Simulation summary

| compound | space group | system | method | volume [Å³ per atom] |
|---|---|---|---|---|
| Ta5Ru | Cmmm, orthorhombic | - | HSE06 | 17 |
| FeCo8 | I4/mmm, tetragonal | -0.8% strain applied along the [100] axis | PBEsol | 10 |